[GGA-PBEsol] Ga4In3AlAs8 (R3m, no. 160): ΔE_mix vs. R3m InGaAs2 and R3m AlGaAs2 = 3.064 meV per atom